Simulation summary

Formula; Space group; Case; Method; Mean distance from Bi to its 5 nearest neighbours [Å]; Mean distance from Sb to its 5 nearest neighbours [Å]
BiNi3SbSn2; Cm; superlattice, 1/1 stacking; DFT-PBEsol; 2.719; 2.648